DFT results

- COTe (R3m), -1% uniaxial strain along [11-20]: r2SCAN+D3(BJ) (remark: doubtful: the differences between the cells may be largely numerical noise or rounding) frequency of the lowest Γ-point optical mode (negative values denote imaginary frequencies) 75.85 cm^-1
- trigonal NaCaLaBr6 (sodium calcium lanthanum bromide) (P3, no. 143): PET-MAD-S 1.6 (machine-learned potential) frequency of the lowest Γ-point optical mode (negative values denote imaginary frequencies) 50.93 cm^-1
- orthorhombic intermetallic Mn2Pt3Au3 (Pmmm, no. 47): DFT-r2SCAN frequency of the lowest Γ-point optical mode (negative values denote imaginary frequencies) 68.20 cm^-1
- trigonal intermetallic Ni2CoCuSn4 (P-3m1, no. 164): MACE-MPA-0 (machine-learned potential) frequency of the lowest Γ-point optical mode (negative values denote imaginary frequencies) 77.11 cm^-1
- rhombohedral SrBaSbBr (R3m, no. 160): rev-vdW-DF2 frequency of the lowest Γ-point optical mode (negative values denote imaginary frequencies) 60.62 cm^-1
- orthorhombic C5H5Br2N (Pca21, no. 29): rVV10 frequency of the lowest Γ-point optical mode (negative values denote imaginary frequencies) 20.73 cm^-1
- orthorhombic intermetallic VFe5 (Cmmm, no. 65): PET-OMat-S (machine-learned potential) frequency of the lowest Γ-point optical mode (negative values denote imaginary frequencies) 148.1 cm^-1
- orthorhombic intermetallic MgLaPtIn3 (Pmma, no. 51): MACE-MPA-0 (machine-learned potential) frequency of the lowest Γ-point optical mode (negative values denote imaginary frequencies) 54.14 cm^-1
- monoclinic intermetallic Hf2TaW6 (C2/m, no. 12): DFT-PBEsol frequency of the lowest Γ-point optical mode (negative values denote imaginary frequencies) 115.5 cm^-1
- MnCo3Ga4 (P4/mmm): PET-OMat-S (machine-learned potential) frequency of the lowest Γ-point optical mode (negative values denote imaginary frequencies) 79.52 cm^-1
- trigonal HfNbInC (hafnium niobium indium carbide) (P-3m1, no. 164): MACE-MPA-0 (machine-learned potential) frequency of the lowest Γ-point optical mode (negative values denote imaginary frequencies) 55.14 cm^-1
- tetragonal Mg2ZnO3 (magnesium zinc oxide) (I4/mmm, no. 139), +0.5% (100) biaxial strain: DFT-PBEsol frequency of the lowest Γ-point optical mode (negative values denote imaginary frequencies) 157.9 cm^-1, mean clamped-ion dielectric constant 3.857, n_avg (long-wavelength limit, mean over directions) 1.964